First-principles data

[DFT-PBEsol] In2BiSb (P21/m), +1.5% biaxial strain in the (100) plane, other dimensions held: computed band-gap energy = 0.00 eV